crystal	space group	system	functional	cell volume per atom [Å3/atom]
BaSb2Te6Se4	C222_1, No. 20	NSP calculation	DFT (r2SCAN)	37.1